Crystal & Space group & Case & Functional & Remark & Result \\
\hline
pristine Ru(0001) & - & reaction RuO4 → RuO3* + O* at a full inhibitor layer of N,N-dimethylaniline (bound by PhNMe2 → C8H10N* + ½ H2; 1.9 per nm²), 1.57 nm² cell, gas at 10 Pa & transition-state theory on rev-vdW-DF2//r2SCAN+rVV10 & not checked against measurements; from a constrained structure, not a true saddle; other bonds change too; the inhibitors move aside, over an unknown barrier; with estimated vibrations & log10 γ (γ = reaction probability per collision) at 250 °C 0.0 \\
TiN(111), with a full layer of O in the places of the next N, and H on one O in three & - & reaction Ru(tmm)(CO)3 → Ru(tmm)(CO)2* + CO (Ru(tmm)(CO)3 = tricarbonyl(trimethylenemethane)ruthenium), 0.93 nm² cell & rev-vdW-DF2//r2SCAN+rVV10 & r2SCAN+rVV10 missed its lab check on barriers; a structure isn't fully relaxed; an approximate top, which may be no true saddle & activation energy Ea referenced to the adsorbed state 1.80 eV; ETS − E(separated reactants) 1.20 eV \\
bare Mo(110) & - & reaction [C5H14NSi]* + Mo(MeCp)(CO)2(NO) → MeCp* + [C5H14NSi]Mo(CO)2(NO)* (Mo(MeCp)(CO)2(NO) = dicarbonyl(methylcyclopentadienyl)(nitrosyl)molybdenum) at a full inhibitor layer of (dimethylamino)trimethylsilane (bound by SiMe3(NMe2) → SiC5H14N* + ½ H2; 2.0 per nm²), 1.54 nm² cell, gas at 10 Pa & transition-state theory on rev-vdW-DF2//r2SCAN+rVV10 & not checked against measurements; from a constrained structure, not a true saddle; with estimated vibrations & log10 of the first-order rate constant for reaction of the adsorbed species, in s⁻¹, at 250 °C -11.7 \\
wurtzite zinc oxide & - & copper–nitrogen defect pair (Cu_Zn–N_O), charge 0, spin 1, about C1 symmetry, nucleus: Zn with 1 N at 1.96 Å and 3 O at 1.97 to 2.00 Å, 3.16 Å from the atom with the most spin & HSE06 hybrid DFT & the isotropic part lacks core polarization & ⁶⁷Zn principal hyperfine coupling constant (smallest in magnitude) -8.46 MHz; middle ⁶⁷Zn A-tensor principal value (ordered by magnitude) -10.8 MHz; ⁶⁷Zn HFC tensor eigenvalue of greatest magnitude -12.5 MHz \\
SiCl4 on clean Co(0001) & - & coverage 1.19 per nm², intact & r2SCAN+rVV10 & this method missed its lab check; at best metastable, as a reacted form is lower in r2SCAN+rVV10 & adsorption energy E_ads (negative = exothermic) -0.54 eV \\
silicon-rich amorphous SiN:H network in which H makes up 13% of the atoms (Si52N56H16 cell) & - & reaction Si-N + H2O → Si-OH + H-N of one molecule with one Si-N bond, at one 1.73 Å bond picked as typical, with the attacked Si bonded to 1 H, 2 N and 1 Si, and the leaving N to 3 Si at angles of 108° and 127° to the bond & r2SCAN on r2SCAN+rVV10 geometries & not checked against measurements; the glass is a bond-switching model; other bonds change too & insertion energy of the intact molecule from the gas phase to a site beside the bond in the empty glass -0.40 eV \\
W(100) substrate with a pseudomorphic Ta coating & - & - & r2SCAN+rVV10 & this method missed its lab check on wetting; the slab's magnetism may be an artefact & differential formation energy per atom of monolayer 1, unstrained bulk metal reference (wetting if negative) -0.78 eV; energy change per atom on transferring metal from its unstrained bulk to monolayer 2 -0.20 eV; energy change per atom on transferring metal from its unstrained bulk to monolayer 3 -0.15 eV; change in surface energy on adding the first monolayer, relative to the bulk metal -1.26 J/m^2; per-atom atomization energy of the first adsorbed monolayer, to free atoms and the bare substrate 9.09 eV; overlayer-to-subsurface energy difference per atom, E_sub − E_surf, for the first ML capped by one substrate layer 0.59 eV \\
Hf (single atom) / free-standing pristine 1L 1T-HfS2 & - & where it lands, in a periodic sheet of 48 atoms & HSE06+rVV10 on r2SCAN+rVV10 geometries & - & highest occupied level relative to vacuum on the atom side -4.95 eV; LUMO energy relative to the vacuum level on the atom's side -4.39 eV \\
an isolated pair of neutral S and Ta atoms & - & lowest electronic state found, relative to the separate atoms & scalar-relativistic r2SCAN & not checked against measurements; lacks spin-orbit coupling, which matters here & interaction energy at a separation of 0.9 Å 197.2 eV; interaction energy at a separation of 1 Å 123.4 eV; interaction energy at a separation of 1.1 Å 78.06 eV; interaction energy at a separation of 1.2 Å 49.40 eV; interaction energy at a separation of 1.3 Å 30.64 eV; interaction energy at a separation of 1.4 Å 17.37 eV \\
SiI4 adsorbate on Ni-terminated δ-Ni2Si(100) (lattice axes b < a < c) & - & - & detailed balance with unit sticking on r2SCAN+rVV10//rev-vdW-DF2 & the same calculation in rev-vdW-DF2 missed its lab check on binding energies; some starts fell apart, so it may be short-lived & log10 of the thermal desorption rate constant k_des in s⁻¹ at 200 °C -5.1; log10 of the thermal desorption rate constant k_des in s⁻¹ at 300 °C -1.3; log10 of the thermal desorption rate constant k_des in s⁻¹ at 400 °C 1.3 \\
an O vacancy in amorphous In2O3 & - & 180-atom sample no. 1 & HISS + transition-state theory with r2SCAN prefactors & a learned potential made the glass; not checked against measurements; corrected for the glass's own relaxation; a lower path may be missing & activation energy of diffusion for the defect in the +2 charge state, 100–400 °C 0.95 eV; log10 of the diffusion prefactor in cm²/s (charge +2, 100 to 400 °C) -1.0 \\
Cl-terminated (-111) surface of monoclinic HfO2 with 9.2 Cl atoms per nm² & - & reaction Hf(OCH3)3* + Cl* → Hf vacancy + HfCl(OCH3)3(g) at a top Hf atom (originally bonded to 4 O and 3 Cl), 1.31 nm² cell & ωB97M-V//r2SCAN+rVV10 & not checked against measurements; includes the strain of a crowded layer; may include a rearrangement of the surface & E_des of the etch product 3.46 eV \\
electron-attachment-induced fragmentation of vapor-phase AlHBr2 into AlBr2⁻ and neutral H & - & - & CCSD(T)//ωB97X-D3(BJ) & not checked against measurements & thermochemical threshold Eth(0 K) 1.02 eV \\
diamond-cubic germanium & #227 & monovacancy (Vac_Ge), at the measured lattice, charge -2, spin 1, about C3v symmetry, nucleus: Ge with 4 Ge at 2.45 to 2.47 Å, 4.27 Å from the atom with the most spin, mean of 6 alike & r2SCAN on HSE06 geometries & the ground state is unsure; probably depends on the cell's size; sensitive to the k-mesh; the isotropic part lacks core polarization & a_iso(⁷³Ge) -3.88 MHz; b(⁷³Ge) (hyperfine tensor with A∥ = a + 2b) -1.07 MHz \\
amorphous SiOCN with 11% H (modelled as Si40O40N18C10H14) & - & one Cl2 molecule, at one cell's bottleneck, in a ring of 8 Si, 1 C, 2 N and 5 O atoms, centred 2.14 Å from the nearest atom of the undisturbed glass, closest contact Cl to H 2.41 Å & rev-vdW-DF2 on r2SCAN+rVV10 geometries & not checked against measurements; the glass is a bond-switching model; for the intact gas, which may also react with the glass & energy barrier for permeation from the gas phase to the highest saddle point on the most favourable path through the glass 0.63 eV; Ea for diffusion (highest transition state on the easiest route through the glass vs. the most stable site) 1.03 eV \\
uncovered Ru(0001) compared with a SiOCH surrogate, methylated amorphous SiO2 carrying 2.8 Si-bound CH3 and 1.4 OH per nm² & - & initial uptake of (benzene)(1,3-cyclohexadiene)ruthenium with no inhibitor, precursor at 10 Pa & transition-state theory on rev-vdW-DF2//r2SCAN+rVV10 (no better than guessing on published processes) & this method missed its lab check on sticking probabilities; first steps on ideal surfaces, not a film's selectivity; one patch of a glass that a learned potential made; the limits are for a further step that takes 1 s or no time; the slab may have a lower form; this approach missed its lab check on selectivity; uptake on Ru(0001) may be too high; uptake on SiOCH may be too low & lower limit of log_10[R_uptake(Ru(0001))/R_uptake(SiOCH)] at 150 °C 11.1; lower limit of log_10[R_uptake(Ru(0001))/R_uptake(SiOCH)] at 250 °C 10.2; lower limit of log_10[R_uptake(Ru(0001))/R_uptake(SiOCH)] at 350 °C 9.6; maximum log10 ratio of uptake rates, Ru(0001) over SiOCH, at 150 °C (upper bound) 14.4; maximum log10 ratio of uptake rates, Ru(0001) over SiOCH, at 250 °C (upper bound) 15.4; maximum log10 ratio of uptake rates, Ru(0001) over SiOCH, at 350 °C (upper bound) 16.1 \\
gas-phase dissociative electron attachment e⁻ + RhCp(chd) → RhCp⁻ + chd & - & chd: 1,3-cyclohexadiene & r2SCAN-D4//ωB97X-D3(BJ) & not checked against measurements & thermochemical threshold Eth(0 K) 2.81 eV \\
amorphous mixed oxide of indium, gallium and zinc in the atomic proportions 3:1:1 & - & Zn atom (bonded to 6 O; to 5 O without the defect; 3.15 Å from the defect) at an O vacancy holding one H (charge -1; as H on metal; the missing O was bonded to 2 In and 1 Zn; nearest metals In at 1.6 Å, In at 2.1 Å, In at 2.2 Å, Zn at 2.6 Å and Zn at 3.1 Å) & r2SCAN meta-GGA & such values missed their lab check; a learned potential made the glass; it may ionize in a larger cell; metals trap two of the electrons, and in HSE06 such forms are almost never as stable as charge +1 & ⁶⁷Zn NMR quadrupolar coupling parameter C_Q -11.8 MHz; electric field gradient asymmetry parameter 0.65 \\
Ir(111), with a quarter layer of O in fcc hollows (2×2) & - & N atom (bonded to H, N and C; donating an H bond to O) of intact adsorbed benzotriazole, coverage 0.98 per nm² & r2SCAN ΔSCF on r2SCAN+rVV10 geometries & not checked against measurements & core-level N 1s binding-energy shift (relative to N bonded to H, C and N in gaseous benzotriazole, after adding the adsorbate-free surface's work function) -0.79 eV; initial-state part of the N 1s shift (relative to N bonded to H, C and N in gaseous benzotriazole, after adding the adsorbate-free surface's work function) 1.52 eV; final-state (screening) part of the N 1s shift (relative to N bonded to H, C and N in gaseous benzotriazole, after adding the adsorbate-free surface's work function) -2.31 eV \\
ion-pair production in the gas phase (e + WH2Cl2 → WHCl2⁺ + H⁻ + e) & - & - & ωB97M-V//ωB97X-D3(BJ) & not checked against measurements & thermochemical threshold Eth(0 K) 10.33 eV \\
amorphous In-Ga-Zn oxide (In:Ga:Zn = 2:1:2) & - & O atom (bonded to 2 In, 1 Ga and 1 Zn; 3.53 Å from the defect) at an O vacancy (charge 0; the missing O was bonded to 1 In, 1 Ga and 1 Zn; nearest metals Zn at 1.7 Å, In at 1.8 Å, Ga at 2.4 Å, Zn at 2.9 Å and In at 3.2 Å) & HSE06 on r2SCAN geometries & such values missed their lab check; a learned potential made the glass & electric quadrupole coupling constant C_Q of the O-17 nucleus -0.73 MHz \\
fragmentation of gaseous HCNH⁺ to HCN⁺ and a neutral H atom & - & parent molecule: iminomethyl radical & ωB97M-V//ωB97X-D3(BJ) & not checked against measurements & dissociation energy at 0 K 7.13 eV \\
polar orthorhombic HfO2 whose cation sites are 3.12% Gd and 3.12% Sc, with 1.56% of the O sites vacant to compensate & - & stress-free, one quasi-random Hf30GdScO63 cell, single domain, axis 1 the long one and 3 along the polarization as counted from fluorite & r2SCAN+rVV10 & not checked against measurements & piezoelectric constant e33 -1.29 C m⁻²; piezoelectric constant e31 -1.37 C m⁻²; piezoelectric constant e32 -1.30 C m⁻²; piezoelectric constant e15 -0.20 C m⁻²; piezoelectric constant e24 0.63 C m⁻² \\
hydroxylated α-cristobalite SiO2(101) (single silanols, 4.9 OH/nm²) & - & C atom (in C8H19N2OW; bonded to 3 H and C; one of 6 alike) of the adsorbed product of the step O-W(NtBu)2(NMe2)* + H2O → O-W(NtBu)2(OH)* + HNMe2 (earlier: W(NtBu)2(NMe2)2 binds at O-H and loses NMe2 as HNMe2), coverage 0.61 per nm² & PBEsol ΔSCF on r2SCAN+rVV10 geometries & not checked against measurements; the product may have lower forms & core-level C 1s binding-energy shift (relative to C bonded to 3 H and C in gaseous W(NtBu)2(NMe2)2) 0.04 eV \\
a-InGaZnO4 at a low density of 5.24 g/cm³ & - & Zn atom (neighbours O at 1.90, 1.95, 2.07 and 2.13 Å; nearest metal Ga at 2.83 Å), defect-free, quenched sample 6 & HSE06 ΔSCF on r2SCAN geometries & not checked against measurements; a learned potential made the glass & ΔEB(Zn 2p) with respect to the pristine-film Zn average 0.23 eV \\
ion-pair production in the gas phase (e + NbF2 → NbF⁺ + F⁻ + e) & - & - & CCSD(T)//ωB97X-D3(BJ) & not checked against measurements & thermochemical threshold Eth(0 K) 10.76 eV \\
Si(100)-(2×1), with one H on each dimer atom & - & etch step (*Si)2(*SiH)SiH + HCl(g) → (*Si)2SiHCl + *SiH2 (HCl breaking the Si-Si dimer bond; doped with P; P in place of a subsurface Si, two bonds from the site), 1.18 nm² cell & RPBE//r2SCAN+rVV10 & not checked against measurements; a state is metallic, and so sensitive to the k-mesh & reactant adsorption energy (negative if bound) 0.08 eV \\
polar orthorhombic ZrO2 (space group Pca2_1) with 3.12% of the cations replaced by La and 3.12% by Ta & - & stress-free, one quasi-random Zr30LaTaO64 cell, uniform polarization reversal through the tetragonal structure & HSE06 on r2SCAN+rVV10 geometries & - & computed VBM–CBM gap (at the transition state) 5.46 eV \\
a bilayer of α-In2Se3 (fourfold side up) on α-In2Se3 (fourfold side down) in AbBcA AcBbA stacking & - & at +1% biaxial strain, sites lettered from the bottom, anions in capitals & rev-vdW-DF2 & not checked against measurements; sensitive to the choice of valence shells & relative energy ΔE (reference: AbBcA BaCcB stacking) 116.02 meV per unit cell; van der Waals gap (distance between facing atomic planes) 3.798 angstrom \\
HMe-amd adsorbed on Si-terminated MnP-type RhSi(011) (axes b < a < c) & - & HMe-amd: N,N'-dimethylacetamidine & optB88-vdW//rev-vdW-DF2 & the same calculation in rev-vdW-DF2 missed its lab check on binding energies & harmonic ΔG_ads at 200 °C, 10 Pa -0.75 eV; harmonic ΔG_ads at 300 °C, 10 Pa -0.48 eV; harmonic ΔG_ads at 400 °C, 10 Pa -0.21 eV \\
polar orthorhombic (Pca21) ZrO2 with Mg on 3.12% of the cation sites and compensating vacancies on 1.56% of the O sites & - & (001) film at 0% biaxial strain, one quasi-random Zr31MgO63 cell & r2SCAN+rVV10 & - & Bader charge of Mg (average) 1.77 e; Bader charge of Zr (average) 2.69 e; Bader charge of O (average) -1.35 e \\
tetragonal magnesium fluoride & - & phosphorus atom occupying a fluorine lattice site (P_F) & r2SCAN with HSE06 band edges & a further charge may be stable & upper limit of the stable charge-state range 4 e; lowest thermodynamically stable charge state -2 e \\